Within r2SCAN, PtAu2Zn in P4mm is found to have an interband part of Im ε(ω) at a photon energy of 0.5 eV of 39, an interband part of Im ε(ω) at a photon energy of 0.75 eV of 37, an interband part of Im ε(ω) at a photon energy of 1 eV of 28, an interband part of Im ε(ω) at a photon energy of 1.25 eV of 25, an interband part of Im ε(ω) at a photon energy of 1.5 eV of 14 and an interband part of Im ε(ω) at a photon energy of 2 eV of 10.

Within r²SCAN+rVV10, Hg₂CdSe₃ in No. 9 is found to have a Hg 5d PDOS per atom integrated over occupied states of 10, a DOS-weighted average of E − EF over occupied Hg 5d states of -6.54 eV, a Cd 4d PDOS per atom integrated over occupied states of 10, a DOS-weighted average of E − EF over occupied Cd 4d states of -8.22 eV, a Se 4p PDOS per atom integrated over occupied states of 5.0 and a DOS-weighted average of E − EF over occupied Se 4p states of -2.41 eV.

Within r2SCAN, Mg₃Ir₂In in No. 65 is found to have a volume-normalized absorption cross section of a small nanosphere in water (400–700 nm) of 20 μm²/μm³ and a volume-normalized absorption cross section of a small nanosphere in water (700–1350 nm) of 4.4 μm²/μm³.

Within HSE06, Pu₂Br₂Cl₃ in No. 12 is found to have a calculated min. direct gap of 0.70 eV.